## CrAs2Se6 (R3), (0001)-plane biaxial strain: +2.4%, cell clamped out of plane
HSEsol results
calculated band gap: 0.0 eV

## Ba4ZrTaRu2O12 (R-3m), -1% (0001) biaxial strain
GGA-PBEsol results
remark: doubtful: the average over energy may be far from the value at the Fermi level itself, and can even change the other way
DOS near E_F (about ±0.4 eV): 0.301 states/eV per atom
spin polarization near the Fermi level: -60.96 %

## Cu7Ge (Fm-3m)
r²SCAN results
remark: doubtful
DOS near E_F (about ±0.2 eV): 0.267 states/eV per atom

## C12H8AgN5O3 (C2), at 1.5 GPa
rVV10 results
conduction-band effective mass: 2.15 m_e

## Fe5CoPd2Ni2 (P4/mmm), -2% (001) biaxial strain
HSE results
remark: doubtful: the cell isn't fully relaxed
calculated band gap: 0.0 eV

## SrCu2O2 (I4_1/amd), -1.5% (100) biaxial strain
MACE-MPA-0+D3(BJ) (machine-learned potential) results
E(ε) − E(0): 3.979 meV/atom
mean in-plane stress (negative in compression): -3.031 GPa

## Cu2AuGaSe4 (I-42m)
HSE results
remark: doubtful: the average over energy may be far from the value at the Fermi level itself, and can even change the other way
DOS near E_F (about ±0.2 eV): 0.508 states/eV per atom

## CsUTiTe5 (Pmma), +0.8% (001) biaxial strain
r²SCAN results
DOS near E_F (about ±0.4 eV): 0.528 states/eV per atom
spin polarization near the Fermi level: 44.42 %
highest spin moment of any atom: 2.268 μB
mean in-plane stress (negative in compression): 0.392 GPa

## NaLaRuH6 (F-43m)
GGA-PBEsol results
bulk elastic modulus: 63 GPa

## AuAlTe2 (I-42d)
DFT-LDA results
conduction-band effective mass: 0.05 m_e

## Al4GaN4As (I-4m2), uniaxial strain ε = +1.5% along [001]
MVS results
DOS near E_F (about ±0.2 eV): 0.095 states/eV per atom

## La4AsPTe2 (Pmm2), -3% (001) biaxial strain
PET-MAD-S 1.6 (machine-learned potential) results
volume per atom: 30 Å^3/atom

## InAl2GaAs2Bi2 (Cm)
r²SCAN results
R(589 nm): 40.78 %
index of refraction at 589 nm: 4.278
extinction coefficient at 589 nm: 1.019
index of refraction at 193 nm: 1.034
extinction coefficient at 193 nm: 2.372

## MgCoPt2B (P4/mmm), lattice fixed to that of MgCoNi2B
vdW-DF results
calculated band gap: 0.0 eV

## CS14 (R-3m)
r²SCAN-L results
calculated band gap: 2.7 eV

## Au3Cu (I4/mmm)
EAM (force field) results
G_VRH: 35.47 GPa
E_VRH: 99.00 GPa
elastic constant C11: 182.9 GPa
elastic constant C12: 147.9 GPa
elastic constant C13: 144.6 GPa
elastic constant C33: 183.7 GPa

## Y3Rh2Pt (P4/mmm), lattice fixed to that of Sc3Rh2Pt
r²SCAN results
mean NN distance: 2.798 angstrom
average nearest-neighbor distance at the 8-coordinate Y site: 2.803 angstrom

## CdScRhPt (F-43m)
HSE results
volume per atom: 17 Å^3/atom

## ZrTaW (Imma)
PET-OMAD-S (machine-learned potential) results
volume per atom: 19 Å^3/atom

## Pb2Cd4Se3Te3 (Cm), P = 4.5 GPa
HSE results
calculated E_g (direct): 1.548 eV
directionally averaged hole effective mass (harmonic mean): 0.568 m_e

## Sc2CoAs (Amm2), +2.4% biaxial strain in the (010) plane
PBEsol+DMFT results
largest persistent d-electron local moment in the paramagnet: 0.247 μB
largest instantaneous d-shell magnetic moment: 1.454 μB
quasiparticle mass enhancement factor m*/m_b: 1.414

## Ni3CuAl2 (P3m1), +1.2% biaxial strain in the (11-20) plane
r²SCAN results
calculated band gap: 0.0 eV

## Ca5Pt2Sn (I4/mcm)
GGA-PBEsol results
lowest zone-center optical phonon frequency (negative if imaginary): 58.91 cm^-1

## Sc3InGa2N6 (Amm2)
r²SCAN results
directionally averaged hole effective mass (harmonic mean): 0.613 m_e